DFT results

crystal & space group & method & excess enthalpy over a mechanical mixture of P21/c SiSTe and P21/c SnSTe [meV/atom] \\
\hline
SnSi₃S₄Te₄ & P1, #1 & DFT-LDA & 1.219 \\
SnSiS2Te2 & P21 & r²SCAN+rVV10 & 0.024 \\